## bilayer of ZrSSe (S-Zr-Se from the bottom) midway between AbC AbC and AbC BcA stacking, atomic planes listed from the bottom, A/B/C for anions and a/b/c for cations
rev-vdW-DF2 results
remark: not checked against measurements
electrostatic potential offset between vacuum plateaus (top minus bottom): -90.8 mV

## gas-phase oxidative addition of GeH4 to RhCl(CO)2 to form RhH(GeH3)Cl(CO)2
PBE0-D3(BJ)//ωB97X-D3(BJ) results
remark: the same calculation in ωB97M-V missed its lab check on transition metals' reaction enthalpies
ΔHr(T = 298 K): -74.4 kJ/mol

## SiC (space group F-43m), Ga substituting for Si at the Si core of a 90° Shockley partial, Burgers vector 1/6⟨112⟩, line along ⟨110⟩, glide plane (111), core structure: glide set, with the double-period reconstruction, one defect per 12.3 Å of line
HSE06 on r²SCAN geometries results
remark: the same calculation in r2SCAN missed its lab check in Si
binding energy to the dislocation (positive = attractive) at a Fermi level 0.64 eV above the VBM: 2.09 eV
binding energy to the dislocation (positive = attractive) at a Fermi level 2.23 eV above the VBM: 0.62 eV

## HfZrO4 (space group Pc), Mg on Hf's site next to Y on Hf's site, polar orthorhombic phase, Hf and Zr in alternate (001) planes, charge -1, atom: Mg with 7 O at 1.98 to 2.38 Å, part of the defect
r²SCAN ΔSCF results
remark: such values missed their lab check, which had only other elements; the frozen core may make Mg's shifts 10 to 20% too large
Mg 2p BE shift referenced to the magnesium-on-hafnium defect with charge -2: 0.07 eV
initial-state Mg 2p binding-energy shift with respect to the Mg_Hf defect with charge -2: 0.10 eV
core-hole screening contribution to the Mg 2p binding-energy shift with respect to substitutional Mg_Hf with charge -2: -0.03 eV

## CHCN* → CH* + CN* on Al-terminated NiAl(100)
harmonic transition-state theory on r²SCAN+rVV10//rev-vdW-DF2 results
remark: the same calculation in rev-vdW-DF2 missed its lab check on barriers
log10 of the forward rate constant in s⁻¹ at 200 °C: -6.8
log10 of the forward rate constant in s⁻¹ at 300 °C: -3.3
log10 of the forward rate constant in s⁻¹ at 400 °C: -0.8
log10 of the reverse reaction rate per site in s⁻¹ at unit coverages and 300 °C: -1.6

## a-GaZnO (Ga:Zn = 5:1), O atom (bonded to 3 Ga; 3.83 Å from the defect) at an O vacancy with two H 2.7 and 4.2 Å away (charge +2; as one H on metal and a hydroxyl; the missing O was bonded to 3 Ga; the metals nearest to the vacant site are Ga at 2.0 Å, Ga at 2.1 Å, Ga at 2.4 Å, Ga at 2.8 Å and Ga at 3.4 Å)
r2SCAN results
remark: such values missed their lab check; a learned potential made the glass
nuclear quadrupole coupling constant C_Q of ¹⁷O: 5.71 MHz
electric field gradient asymmetry parameter: 0.28

## a-In–Ga–Zn–O with cation ratio In:Ga:Zn = 2:3:1, In atom (bonded to 6 O; 3.78 Å from the defect) at an O vacancy holding one H (charge +1; as H on metal; the missing O was bonded to 2 In and 2 Ga; nearest metals In at 2.1 Å, Ga at 2.2 Å, Ga at 2.4 Å, In at 2.5 Å and Zn at 2.9 Å)
HSE06 on r²SCAN geometries results
remark: such values missed their lab check, which had only other elements; a learned potential made the glass
¹¹⁵In quadrupole coupling C_Q (eQV_zz/h): -136 MHz

## TiN(100) surface carrying 2.8 adsorbed sulfur atoms per nm², with no adsorbates beforehand, 0.71 nm² surface cell
r²SCAN+rVV10 results
remark: a rebuilt layer, which a real surface needn't reach; from a provisional projection
mean ICOHP per S–Ti bond, added S with 1 Ti neighbours: -7.02 eV
ICOBI-derived mean bond order of S–Ti bonds formed by added S having 1 Ti in the first coordination shell: 1.96

## Si(OH)2F-GeH3 cluster model of SiGe in the second intermediate state of silicon–germanium bond scission by OH⁻ in water, 3 further explicit waters, etchant at 1 mol/L, associative path; at this point: with the bond broken and a new group on the center
B3LYP-D4/C-PCM results
Si-Ge bond distance (bond to the leaving group): 4.214 Å

## gas-phase reaction Ru(dmpd)2 + C6H5OH → Ru(OC6H5)(dmpd) + Hdmpd, second reactant: a molecular model of a phenolic hydroxyl; surface modeled: an oxidised carbon mask, or a resist; Hdmpd: 2,4-dimethyl-1,3-pentadiene, dmpd: 2,4-dimethylpentadienyl
r²SCAN-D4//ωB97X-D3(BJ) results
remark: not checked against measurements; the saddle lies below the separated products; part of the path wasn't followed, so the barrier may be higher
298 K activation enthalpy for the singlet channel measured from the separated-reactant asymptote: 32.6 kJ/mol

## HfO2 on GaN(0001), Ga dangling bond (backed by three N) (charge +1; 1.2 Å into the GaN from the interface at the Ga face (0001) of GaN; nearest its centre are Ga at 0.0 Å, N at 1.9 Å and N at 1.9 Å) in a stack
PBEsol on HSE06 geometries results
remark: atoms' shifts narrowly missed their lab check; one small model of the interface
defect-induced initial-state Ga 2p binding-energy shift averaged over 2 atoms 3.3 Å from the defect center: 0.30 eV
defect-induced O 1s BE shift in the initial-state approximation (one atom, 3.6 Å from the defect center): 0.24 eV
defect-induced initial-state N 1s binding-energy shift averaged over 2 atoms 3.7 Å from the defect center: 0.27 eV

## a-In–Ga–Zn–O with cation ratio In:Ga:Zn = 1:4:1, O atom (bonded to 1 In, 1 Ga and 1 Zn; 3.66 Å from the defect) at an O vacancy holding one H (charge +1; as H on metal; the missing O was bonded to 1 In, 1 Ga and 1 Zn; nearest metals Ga at 1.9 Å, In at 2.1 Å, Zn at 2.2 Å, Ga at 3.5 Å and Zn at 3.6 Å)
r2SCAN results
remark: not checked against measurements; a learned potential made the glass; without the cell's charged background, about 0.2 eV higher per unit of positive charge; with the core hole its sign may differ
O 1s binding energy shift in the initial-state approximation, relative to the O mean in the pristine film: -0.51 eV
initial-state chemical shift of the O 1s XPS binding energy from the same atom's defect-free value: 0.01 eV

## polar Pca2₁ Hf0.5Zr0.5O2 with cation-site fractions of 6.25% Y and 6.25% Ta, uniform switching with polar-spacer interchange, (001) film, ε_biax = -2%, one quasirandom Hf14Zr14Y2Ta2O64 cell
LDA results
remark: not checked against measurements
barrier height for polarization switching: 47.5 meV per formula unit
energy difference between the reversed and initial states at fixed dopant positions: -2.2 meV per formula unit
Ps along c (ΔP/2): 61.1 μC cm⁻²

## α-quartz SiO2 (space group P3_221), Cu–C defect pair (Cu_i–C_O), charge +2, spin 1/2, about C1 symmetry, nucleus: Cu with 2 O at 1.86 to 1.89 Å and 1 C at 2.11 Å, part of the defect, 2.11 Å from the atom with the most spin
HSE06 results
remark: not checked against measurements; may be spin-contaminated
nuclear quadrupole coupling constant e²qQ/h of ⁶³Cu: 76.3 MHz
asymmetry parameter η: 0.59

## amorphous AlN with one added Ir atom, charge q = +2, EF − E_VBM = Eg/2, mean of the per-cell minimum-energy sites
PBEsol on r²SCAN geometries results
remark: not checked against measurements; a learned potential made the glass; charge or spin leaves the guest in some cells
heat of solution relative to bulk Ir: 3.76 eV
solution energy (atomic Ir reference): -4.62 eV

## bare r-TiO2(110) (rutile phase), F atom (in C5HF6O2; bonded to C; one of 6 alike) of reacted hexafluoroacetylacetone (enol) (split into C5HF6O2 (on Ti) and H (on O)), θ = 0.87 nm⁻²
r²SCAN on r²SCAN+rVV10 geometries results
remark: other products may be lower
ground-state Bader charge of F: -0.65 e
F Bader charge (core-hole state, incl. hole charge): 0.08 e
screening electrons gained by the adsorbate with the core hole (Bader count, which overstates charge transfer): 0.13
difference between the highest and lowest initial-state F 1s shifts of like atoms: 0.09 eV